diamond cubic Si (Fd-3m), Al on Si's site next to In on Si's site, charge -1, spin 1/2, about C3v symmetry, nucleus: Si with 4 Si at 2.35 to 2.36 Å, 7.92 Å from the atom with the most spin, mean of 3 alike by DD-PBE0 on HSE06 geometries (remark: the isotropic part lacks core polarization) -> ²⁹Si isotropic hf coupling (Axx + Ayy + Azz)/3 -10.1 MHz, b(²⁹Si) (A∥ = a + 2b) -1.69 MHz